{"formula": "O vacancy with added 2 H near the interface of SiO2 on the polar faces of 4H-SiC", "case": "5.0 Å inside the amorphous SiO₂ layer from interface 1, which it forms with the Si face ((0001)) of 4H-SiC", "xc": "TASK", "remark": "one site in one model; one charge is only metastable; the passivant doesn't stay bonded at the defect; the same calculation in HSE06 missed its lab check", "Fermi level above the 4H-SiC VBM at which charge states +4 and +3 have equal formation energy [eV]": -0.54, "Fermi level above the 4H-SiC VBM at which charge states +4 and +2 have equal formation energy [eV]": -2.22, "Fermi level above the 4H-SiC VBM at which charge states +3 and +2 have equal formation energy [eV]": -3.90, "Fermi level above the 4H-SiC VBM at which charge states +2 and 0 have equal formation energy [eV]": -0.75, "Fermi level above the 4H-SiC VBM at which charge states +1 and 0 have equal formation energy [eV]": -3.27}